Within ωB97M-V//ωB97X-D3(BJ), gaseous WO(OH)⁻ (triplet, anion of: hydroxooxotungsten) (remark: the singlet is spin-contaminated, so the true gap is probably about twice this; a ground state's spin is unsure) is found to have an Eel(S = 0) − Eel(S = 1) of 0.36 eV.
Within rev-vdW-DF2, Ir(111) carrying a 1,3-cyclohexadiene adlayer (1.61 nm² cell, chd: 1,3-cyclohexadiene) is found to have a surface work function at 0.6 adsorbates/nm² of 4.99 eV, an average Bader charge per adsorbate at a coverage of 0.6 nm⁻² of -0.05 e, a surface work function at 1.2 adsorbates/nm² of 4.47 eV, an average Bader charge per adsorbate at a coverage of 1.2 nm⁻² of -0.12 e, a surface work function at 1.9 adsorbates/nm² of 4.09 eV and an average Bader charge per adsorbate at a coverage of 1.9 nm⁻² of -0.17 e.
Within rev-vdW-DF2//r2SCAN+rVV10, atomic O adsorbed on β-Si3N4(0001) with 6.0 F and 6.0 NH per nm² (0.67 adsorbates per nm²) (remark: not checked against measurements; a bond of the surface opens) is found to have an E_slab+ads − E_slab − E_ads,free of -2.75 eV and an E(adsorbate/surface) − E(surface) − ½E(O2) of 0.34 eV.
nitrogen at a Σ13 (510)[001] symmetrical tilt grain boundary in body-centered cubic molybdenum (solute in interstitial positions, 1.32 per nm² of boundary area) was studied in r²SCAN, where its smallest distance between an nitrogen atom and any molybdenum atom equals 2.05 Å, its q_Bader(N solute) equals -1.56 e and its expansion normal to the boundary relative to the clean boundary equals 0.09 Å.
Within TASK, missing O atom near the interface of amorphous HfO2 with amorphous InGa3Zn2O8 (a-InGa3Zn2O8 side of interface 1, d = 0.7 Å) (remark: one site in one model; one charge is only metastable; the glass itself may hold the carrier; a nearby site is lower; a lower state of another sort isn't counted; includes a wider rearrangement of the stack; a lower structure may be missing; the same calculation in HSE06 missed its lab check) is found to have a +2/+1 trap level above the valence band edge of amorphous InGa3Zn2O8 of 3.13 eV.
aqueous [Ga(NH3)5(H2O)]³⁺ (octahedral, singlet) was studied in ωB97M-V/SMD//B3LYP-D4 with 12 explicit outer waters, where its summed IAO partial charge of the outer waters equals 0.45 e.
The removal of one surface atom as GeH2(g) on Ge(100) slab with H surface coverage of 9.4 atoms per square nanometre, built from the bare p(2×2) surface with buckled dimers (simulation cell with a 1.28 nm² cross-section parallel to the surface) was studied in HSE06//r2SCAN+rVV10 (remark: not checked against measurements; a rebuilt layer, which a real surface needn't reach; an upper bound), where its minimum removal energy over the sites sampled, any ligands coming from the surface equals 3.72 eV.
*CH2CHCH2 + *O → *CH2CCH2 + *OH on Cu(111) was studied in harmonic transition-state theory on r2SCAN+rVV10//rev-vdW-DF2 (remark: the same calculation in rev-vdW-DF2 missed its lab check on barriers), where its log10 k_fwd (s⁻¹ per site, unit coverages) at 200 °C equals 1.5, its log10 k_fwd (s⁻¹ per site, unit coverages) at 300 °C equals 3.5, its log10 k_fwd (s⁻¹ per site, unit coverages) at 400 °C equals 4.9 and its log₁₀(k_−1/s⁻¹), reverse step, per site with θ = 1 for each reacting adsorbate, T = 300 °C equals 5.8.
An O atom (of a hydroxyl; neighbours In at 2.14 Å (which has 6 O), In at 2.25 Å (6 O), In at 2.27 Å (6 O); H at 0.995 Å; 0.99 Å from the defect) at an O vacancy holding two H (charge +2; as one H on metal and a hydroxyl; the missing O was bonded to 1 In and 2 Ga; nearest metals In at 1.8 Å, Ga at 1.8 Å, Ga at 2.7 Å, Ga at 2.9 Å and Ga at 3.5 Å) in amorphous In-Ga oxide (In:Ga = 3:1) was studied in LAK ΔSCF on r2SCAN geometries (remark: a learned potential made the glass; without the cell's charged background, about 0.2 eV higher per unit of positive charge), where its ΔBE(O 1s) relative to the O mean in the defect-free film equals 1.45 eV.
a reconstructed, initially bare β-Ga2O3(010) surface with 2.9 HBr/nm² adsorbed (simulation cell with a 1.37 nm² cross-section parallel to the surface) was studied in rev-vdW-DF2//r2SCAN+rVV10, where its ΔE_vac vs. the unmodified surface (referenced to the potential deep in the slab) equals -0.15 eV.
A C atom (in a molecule with no bond to the surface; bonded to 2 H and 2 C) of intact adsorbed Si(nPr)Cl3 on SiO2 (amorphous, 4.1 surface OH per nm²) (adsorbate coverage of 0.69 per nm²) was studied in r2SCAN on r2SCAN+rVV10 geometries (remark: one small patch, and a learned potential made the glass; the surface is metastable, as it has a lower form), where its Q_Bader of C (ground state) equals 0.06 e, its Bader atomic charge q(C) in the core-hole final state, hole charge counted equals -1.07 e and its change in adsorbate Bader electron population from the ground state to the core-hole state (overestimates electron transfer) equals 0.05.
One Ne atom in amorphous SiO2 (OH/Si = 1/6, modeled as Si36O75H6) (at the bottleneck of one cell, in a ring of 7 Si and 7 O atoms, centered 2.01 Å from the nearest atom of the unperturbed glass, shortest contact Ne–H 2.16 Å) was studied in r2SCAN+rVV10 (remark: not checked against measurements; the glass is a bond-switching model), where its permeation barrier (highest point on the lowest-barrier path through the glass, relative to the free gas) equals 0.47 eV, its migration barrier from the lowest-energy site to the highest saddle point on the most favorable path through the glass equals 0.63 eV and its change in the permeation barrier due to zero-point motion equals 0.03 eV.
the gas-phase ion-pair dissociation e⁻ + TiF4(C2H4) → TiF3(C2H4)⁺ + F⁻ + e⁻ was studied in r2SCAN-D4//ωB97X-D3(BJ) (remark: not checked against measurements), where its thermochemical onset at 0 K equals 9.81 eV.
a single Cd impurity in carbon-doped silicon oxide (SiCOH) with 25% CH2 bridging (Fermi level at the middle of the band gap) was studied in r²SCAN (remark: not checked against measurements; the glass is a bond-switching model; no lower charge was tried), where its most stable charge state equals 0.00 e.
The ligand transfer F* + CCl4 → Cl* + CFCl3, which hands Cl to a top Al atom (originally bonded to 3 O and 3 F) on fluorinated α-Al2O3(0001), with 15.3 F per nm² (1.37 nm² cell) was studied in HSE06-D3(BJ)//r2SCAN+rVV10 (remark: not checked against measurements; a surface atom is also pulled from its site), where its E(adsorbed products) − E(separated reactants) equals 2.14 eV.
Within HSE06 on r2SCAN geometries, an O atom (bonded to 1 In, 1 Ga and 1 Zn; to 2 In, 1 Ga and 1 Zn without the defect; 2.85 Å from the defect) at an O vacancy (charge 0; the missing O was bonded to 3 In and 1 Ga; nearest metals In at 1.4 Å, Ga at 2.1 Å, In at 2.3 Å, In at 2.6 Å and Zn at 3.3 Å) in amorphous In-Ga-Zn oxide (In:Ga:Zn = 3:2:1) (remark: such values missed their lab check; a learned potential made the glass; it may ionize in a larger cell; the sign means little, as η is near 1) is found to have a ¹⁷O quadrupolar coupling constant C_Q of 4.51 MHz.
An O atom (bonded to 3 In and 1 Ga at 1.86 to 2.26 Å) in amorphous 1:3:2 indium-gallium-zinc oxide (pristine structure from quench run 1) was studied in HSE06 on r2SCAN geometries (remark: such values missed their lab check; a learned potential made the glass), where its ¹⁷O quadrupolar coupling constant C_Q equals -2.96 MHz.
Tetrakis(dimethylamido)titanium adsorbed on a full inhibitor layer of aniline (bound by aniline + OH* → C6H6N* + H2O; 2.7 per nm²), less one molecule per cell, on a-TiO2 with an OH site density of 4.1 sites/nm² (cell footprint 1.46 nm²) was studied in rev-vdW-DF2//r2SCAN+rVV10 (remark: not checked against measurements; one patch of a glass that a learned potential made), where its adsorption energy for molecular (undissociated) adsorption, negative if favorable equals -1.23 eV.
the [AuI2]⁻ anion in water (linear structure, 2S + 1 = 1) was studied in ωB97M-V/SMD//B3LYP-D4 with no outer waters, where its intrinsic atomic orbital partial charge on gold equals 0.25 e and its average intrinsic atomic orbital (IAO) charge per I ligand equals -0.62 e.
The etch step *WF3 + *F → WF4(g) (the W is an adatom, and takes F from the terrace) on W(110) with 3.5 F per nm² on its terrace (1.13 nm² cell) was studied in RPBE//r2SCAN+rVV10 (remark: not checked against measurements), where its reaction barrier equals 0.98 eV and its reverse barrier height referenced to the adsorbed products equals 0.78 eV.
Within DD-PBE0 on r2SCAN+rVV10 geometries, Ca-doped, O-deficient anatase TiO2 (1 Ca_Ti + 1 V_O in 8 f.u.) (space group Cm, lowest-energy configuration sampled, fully relaxed at zero pressure) (remark: not checked against measurements; the anatase cell is probably only metastable) is found to have a computed VBM–CBM gap of 4.02 eV.
the gas-phase reaction HfEt(OMe)3 → HfH(OMe)3 + C2H4 was studied in ωB97M(2)//PBE0-D3(BJ) (remark: not checked against measurements), where its reaction enthalpy change, ΔH_rxn (298 K) equals 117.7 kJ mol⁻¹.
gaseous SiH2(OtBu)⁺ (singlet, cation of: (tert-butoxo)dihydridosilicon) was studied in ωB97X-D3(BJ), where its net Hirshfeld charge on the Si atom equals 0.79 e, its Hirshfeld charge of each terminal hydrogen attached directly to the central silicon equals 0.02 e and its net Hirshfeld charge on the OtBu ligand equals 0.18 e.
Within r²SCAN, an O atom (bonded to 2 In and 2 Zn; to 2 In and 1 Zn without the defect; 2.70 Å from the defect) at interstitial H (charge -1; as H on metal; nearest metals Zn at 1.8 Å, In at 1.9 Å, Zn at 2.0 Å, Zn at 3.0 Å and In at 3.1 Å) in amorphous InZnO_x (In/Zn = 1/1) (remark: not checked against measurements; a learned potential made the glass; it may ionize in a larger cell; usually not the lowest form at this charge; without the cell's charged background, about 0.2 eV higher per unit of positive charge; with the core hole its sign may differ) is found to have an initial-state O 1s core-level binding energy shift relative to the O average in the defect-free film of -0.58 eV and an initial-state oxygen 1s core-electron binding energy minus that of the same atom without the defect of -0.05 eV.
Within B2GP-PLYP-D3(BJ)//ωB97X-D3(BJ), the gas-phase ion-pair dissociation e⁻ + MoOF4 → MoOF3⁺ + F⁻ + e⁻ (remark: not checked against measurements) is found to have a thermochemical onset at 0 K of 10.04 eV.
Within r²SCAN, Cl on O's site in a stack of amorphous HfO2 and amorphous SiO2 between TiN(001) electrodes with 1.7 more O per nm² (2.4 Å from the electrode's outer plane at interface 1 (with the amorphous HfO2), at a site bonded to 2 Hf + 1 Ti, 8.6×10¹³ per cm²) (remark: one site in one model; includes a wider rearrangement of the stack; only its sign was checked against measurements) is found to have a shift in electron barrier height (positive if the EWF increases) of -0.28 eV.
Within PBEsol + Boltzmann transport with a constant mean free path, tetragonal dimolybdenum nitride (relaxed using the r2SCAN functional) (remark: the same calculation in r2SCAN missed its lab check; the lattice has imaginary phonons at 295 K in one or more functionals) is found to have an initial slope dρ_H/dB of the ordinary Hall resistivity for B ∥ a at 295 K (negative if electron-like) of -1.57 ×10⁻¹⁰ m³/C, an ordinary weak-field Hall coefficient at 295 K with the field along the c axis (negative for electron-like carriers) of -1.72 ×10⁻¹⁰ m³/C and a directional mean of the ordinary Hall coefficient for ωcτ ≪ 1 at 295 K (RH < 0 for electrons) of -1.62 ×10⁻¹⁰ m³/C.
Within ωB97M-V//ωB97X-D3(BJ), the gas-phase dissociative ionization e⁻ + Bi(NH2)3 → Bi(NH2)2⁺ + NH2 + 2 e⁻ (remark: not checked against measurements) is found to have a thermochemical onset at 0 K of 9.08 eV.
Within r²SCAN, an ordered alloy with As on 1 of 16 Si sites in silicon (space group Fd-3m, #227) (Si15As (F-43m), uncharged cell) is found to have a mean a-axis lattice parameter in terms of the host cell of 5.445 Å and a (V_alloy − V_host) per As atom of 0.8 Å3.
Within HSE06 on r2SCAN geometries, an O atom (bonded to 3 In; to 3 In and 1 Zn without the defect; 3.92 Å from the defect) at an O vacancy holding two H (charge 0; as two H on metals; the missing O was bonded to 1 In, 1 Ga and 2 Zn; nearest metals Ga at 1.9 Å, Zn at 2.1 Å, Zn at 3.1 Å, In at 3.3 Å and In at 3.4 Å) in amorphous InGaZnO4 (cooled at 270 K/ps) (remark: such values missed their lab check; a learned potential made the glass; includes a lasting rearrangement of the glass) is found to have a ¹⁷O quadrupolar coupling constant C_Q of 4.96 MHz.
Within a collision-limit estimate on ωB97M(2)//PBE0-D3(BJ), the gas-phase reaction Nb(OH)5 → Nb(OH)4 + OH (remark: not checked against measurements) is found to have a log₁₀ of the upper-bound high-pressure-limit rate coefficient in s⁻¹ at 200 °C of -27.5, a log₁₀ of the upper-bound high-pressure-limit rate coefficient in s⁻¹ at 300 °C of -19.5 and a log₁₀ of the upper-bound high-pressure-limit rate coefficient in s⁻¹ at 400 °C of -13.9.
A surface Ru atom (bonded to 9 Ru, and to Si of the adsorbate; level with the adsorbate-free surface's top heavy atom; one of 3 alike) beside reacted SiCl2 (split into ClSi (on Ru) and Cl (on Ru)) on pristine Ru(0001) (adsorbate coverage of 0.99 per nm²) was studied in r2SCAN on r2SCAN+rVV10 geometries (remark: other products may be lower), where its Q_Bader of Ru (ground state) equals -0.23 e, its Bader atomic charge q(Ru) in the core-hole final state, hole charge counted equals -0.50 e and its peak-to-peak variation of the initial-state ruthenium 3d5/2 shift among like atoms equals 0.09 eV.